- Pb2VTcO6 (P4/nbm): r2SCAN+U atomic volume 12 Å³/atom
- Cl3CrRb (No. 221): r2SCAN+rVV10 atomic volume 24 Å³/atom
- Ti2NiB2 (Immm): r2SCAN modulus of rigidity 161.2 GPa, Young modulus 390 GPa
- BBeH2Ni4 (No. 97): r2SCAN E_f -0.2 eV atom⁻¹
- Cr2F6Li (No. 5): r2SCAN crystal density 3.78 g/cm^3, energy above the lowest-energy combination of other phases 17 meV per atom, energy of cohesion 4.53 eV atom⁻¹
- CrFeO6Y2 (No. 14): r2SCAN+U net spin moment 0.0 μB/atom
- ClIrTe (No. 147): r2SCAN+D4 net spin moment 0.0 μB/atom
- O4RhTa (No. 74): HSE06 theoretical energy gap 2.2 eV
- marcasite-type NaO2: HSE06 theoretical energy gap 2.6 eV
- F2O2RbTa (No. 123): r2SCAN+rVV10 modulus of rigidity 36 GPa, Young modulus 97 GPa
- orthorhombic EuHfO3: r2SCAN atomic volume 14 Å³/atom
- As2SeS2 (Cc): r2SCAN+rVV10 crystal density 3.63 g/cm^3, energy of cohesion 3.13 eV atom⁻¹
- CuLa2NiO5 (No. 15): r2SCAN E_f -2.5 eV atom⁻¹
- LiAlTiO4 (Imma): r2SCAN modulus of rigidity 92.6 GPa, Young modulus 231 GPa
- HfV2H4 (I41/a): PBE net spin moment 0.0 μB/atom
- Ca (No. 223): r2SCAN E_f 0.0 eV atom⁻¹
- Ge4IrNa (No. 140): r2SCAN modulus of rigidity 33 GPa, Young modulus 79 GPa
- Mg2P2Sr (No. 164): LAK atomic volume 23 Å³/atom
- Cs4SrV2O8 (C2): PBE atomic volume 22 Å³/atom
- Br4Tc (No. 139): r2SCAN+rVV10 net spin moment 0.6 μB/atom
- AlCaF6Rb (No. 216): DD-r2SCANH with spin-orbit coupling smallest vertical gap relative to the band gap Eg, both from DD-r2SCANH 0.00 eV
- ordered Mg0.5Hg0.5F2 (No. 65): HSE06 theoretical direct band gap 4.43 eV
- BaCo3H2O10V2 (No. 166): r2SCAN+U E_f -2.0 eV atom⁻¹
- CaHf2O5 (No. 63): PBE crystal density 6.69 g/cm^3, energy of cohesion 7.16 eV atom⁻¹